Computed values

BaLa2Ru (space group R3m) by r²SCAN => optical dielectric constant (real part, 633 nm) 2.8, ε″(633 nm) 19
Ag₂InF₆ (space group P2₁/c) by r²SCAN => V/N 16.0 Å³ per atom
CdIrTeO6 (space group P-31c) by r²SCAN => m* of holes parallel to the (001) plane 1.8 m0, c-axis hole effective mass 10 m0
Ba₃AlP₃ (space group P2₁/c) by r2SCAN+rVV10 => me* 0.80 m0
Y₅GaSi₂ (space group I4/mcm) by r²SCAN => compression modulus 64 GPa
Ca2NiMnO6 (space group P312) by r2SCAN+U => compression modulus 118 GPa
Fe₃Si (space group Pm3̄m) by r²SCAN => optical dielectric constant (real part, 633 nm) -5.7, ε″(633 nm) 32
Ti₂ZnGe₃ (space group Amm2) by r²SCAN => spectral reflectance R(λ) at 450 nm 50 %, spectral reflectance R(λ) at 550 nm 53 %, spectral reflectance R(λ) at 633 nm 53 %, spectral reflectance R(λ) at 650 nm 53 %
LaPd₂Bi (space group P6₃/mmc) by r²SCAN => plasma frequency ωp 3.91 eV, square root of the mean-square Fermi velocity 5.71 ×10⁵ m/s, ρ·λ 19.4 ×10⁻¹⁶ Ω m², smallest intraband plasma frequency 3.29 eV, highest plasma frequency ωp in any direction 4.19 eV, ρλ product along the best axis 17.3 ×10⁻¹⁶ Ω m²
Ti6Sn2O (space group P-3m1) by r²SCAN (remark: metallic, and in good metals electrons carry most of the heat) => B/G ratio 4.42, speed of sound (longitudinal) 5.26 km s⁻¹, transverse acoustic velocity 2.19 km s⁻¹, average sound velocity 2.48 km s⁻¹, Debye temperature TD 293 K, minimum lattice thermal conductivity κ_min 0.84 W/mK
MoMn2GeN (space group P4/mmm) by r²SCAN => magnetic moment 0.00 Bohr magnetons per atom
LuMn₆Sn₆ (space group P6/mmm) by r²SCAN => number of 5d electrons per lutetium atom in filled states 2.4, centroid of the occupied Lu 5d PDOS (EF = 0) -2.78 eV, number of 4f electrons per lutetium atom in filled states 14, centroid of the occupied Lu 4f PDOS (EF = 0) -5.46 eV, number of 3d electrons per manganese atom in filled states 5.7, centroid of the occupied Mn 3d PDOS (EF = 0) -2.75 eV